DFT results

formula  symmetry  system  method  result
Au₂In₂BiSb  P-4m2  -  SCAN+rVV10  mean density of states in a window of roughly ±0.2 eV centred on EF 0.317 states/eV per atom
wurtzite cadmium(II) selenide  -  biaxially strained by -1% in the (10-10) plane  PET-OMat-S (machine-learned potential)  E_strained − E_unstrained 1.251 meV per atom; average of the two in-plane principal stresses (tension taken as positive) -0.677 GPa